Task: estimate the r2SCAN result for TiCoGe (#189).
Answer: bulk modulus K 168 GPa